Task: estimate the DFT-LDA result for ordered CdSe0.5Te0.5 in R-3m.
Answer: DOS within ~0.2 eV of EF 0.351 states/eV per atom and average Fermi velocity 5.078 10⁵ m/s